1. HI on the COD-covered Ru(0001) surface (1.3 COD nm⁻²), 1.59 nm² cell, cod: 1,5-cyclooctadiene: rev-vdW-DF2 (remark: this method missed its lab check on clean surfaces; an adsorbed state may be short-lived; the clean surface's cell may differ in width) coverage-induced change in adsorption energy from the clean surface (positive if weaker) 0.03 eV
2. CH3CHOH adsorbed on Rh(111) precovered with 2.5 Me-amd per nm², 1.57 nm² cell, Me-amd: N,N'-dimethylacetamidinate: r2SCAN+rVV10//rev-vdW-DF2 (remark: the same calculation in rev-vdW-DF2 missed its lab check on clean surfaces; the slab's lower magnetic state isn't used; the clean surface's cell may differ in width) coverage-induced change in adsorption energy from the clean surface (positive if weaker) 0.03 eV
3. H<sub>2</sub>(ads) on I-precovered Mo(110) with an I areal density of 6.2 × 10^14 cm⁻², 1.12 nm² surface supercell: rev-vdW-DF2 (remark: this method missed its lab check on clean surfaces; it may split as it lands) coverage-induced change in adsorption energy from the clean surface (positive if weaker) 0.22 eV
4. CH2OH adsorbed on Ir(211) precovered with 1.6 (Cp) per nm², 1.82 nm² cell: RPBE//rev-vdW-DF2 (remark: the same calculation in rev-vdW-DF2 missed its lab check on clean surfaces; an adsorbed state may be short-lived; the clean surface's cell may differ in width) coverage-induced change in adsorption energy from the clean surface (positive if weaker) 0.21 eV
5. Rh(CH2CHCH2)(CO)2 adsorbed on Si-terminated MnP-type RhSi(011) (axes b < a < c) precovered with 7.6 I per nm², 1.58 nm² cell: rev-vdW-DF2 (remark: this method missed its lab check on clean surfaces; an adsorbed state may be short-lived; it binds differently on the clean surface) coverage-induced change in adsorption energy from the clean surface (positive if weaker) 2.24 eV
6. adsorbed SiH<sub>2</sub>I<sub>2</sub> on CoSi(100) (mixed Co/Si termination, I precoverage 5.1 nm⁻²), 1.17 nm² surface supercell: RPBE//rev-vdW-DF2 (remark: the same calculation in rev-vdW-DF2 missed its lab check on clean surfaces; it may split as it lands; an adsorbate has partly split; an adsorbed state may be short-lived; the search may have missed a lower arrangement of the layer; it binds differently on the clean surface) coverage-induced change in adsorption energy from the clean surface (positive if weaker) 1.46 eV
7. SiH<sub>2</sub>I<sub>2</sub> on Ni/Si-terminated NiSi(111) with 8.6 preadsorbed CO per nm², 1.16 nm² surface supercell: r2SCAN+rVV10//rev-vdW-DF2 (remark: the same calculation in rev-vdW-DF2 missed its lab check on clean surfaces; the surface itself rearranges; it may split as it lands; an adsorbed state may be short-lived; the clean surface was searched harder than the layer; it binds differently on the clean surface) coverage-induced change in adsorption energy from the clean surface (positive if weaker) 0.25 eV